| Compound | System | Theory | Remark | Interatomic distance between bonded Cl and Ta atoms [angstrom] | Chlorine–silicon bond distance to the surface [angstrom] | Height z (z = 0 at the top heavy atom of the adsorbate-free surface) [angstrom] |
|---|---|---|---|---|---|---|
| uncovered (100) face of Si$_{0.5}$Ge$_{0.5}$, reconstructed into asymmetric dimers with primitive (2×2) periodicity | Cl atom (bonded to Ta, and to Si of the surface) of intact adsorbed TaCl5, 0.82 nm⁻² coverage | r2SCAN+rVV10 | one random arrangement of the alloy; partly dissociated, with a bond stretched by over 18% | 2.84 | 2.19 | 1.6 |